At the optB88-vdW//r²SCAN+rVV10 level, Mo(C6H6)2 adsorbed on a full inhibitor layer of butanethiol (bound by BuSH → C4H9S* + ½ H2; 5.9 per nm²), less one molecule per cell, on bare Mo(110) (1.54 nm² cell) (remark: not checked against measurements; a structure isn't fully relaxed) shows a molecular adsorption energy (negative if bound) of -0.75 eV.